crystal, method, shortest bond from adsorbate C to surface W [Å], longest C-H bond length within the adsorbate [Å]
CH3 adsorbed on W(110), rev-vdW-DF2, 2.28, 1.13